DFT results

* tetragonal PtReHf2 (space group P4/mmm, tetragonal): HSE lowest optical phonon frequency at Γ (imaginary shown as negative) 99.00 1/cm
* trigonal Hg2BeSSe2 (space group P3m1, trigonal): PET-OMat-S (machine-learned potential) lowest optical phonon frequency at Γ (imaginary shown as negative) -202.6 1/cm
* tetragonal MnNaAsO4 (space group I-4, tetragonal): SevenNet-0 (machine-learned potential) lowest optical phonon frequency at Γ (imaginary shown as negative) 118.4 1/cm
* cubic BiPtS (space group P213, cubic): HSE lowest optical phonon frequency at Γ (imaginary shown as negative) 57.12 1/cm